DFT results

| formula | system | functional | remark | mean interatomic distance of the S-Al bonds to the surface [Å] | mean net Bader charge of the largest adsorbed fragment per molecule [e] | change in surface dipole moment per simulation cell from the uninhibited surface (positive when its positive end faces outward) [e Å] |
|---|---|---|---|---|---|---|
| amorphous Al2O3 surface bearing 7.2 OH groups per nm² | inhibitor layer of methanethiol (bound by MeSH + OH* → CH3S* + H2O), 1.11 nm² periodic slab, molecular surface concentration 0.9 nm⁻² | r2SCAN+rVV10 | one patch of a glass that a learned potential made; the slab has a lower form | 2.21 | -0.81 | -0.14 |